Simulation summary

TiSi2O6 (C2/c), (101)-oriented surface
functional: r2SCAN
valence band maximum below the vacuum level: 8.4 eV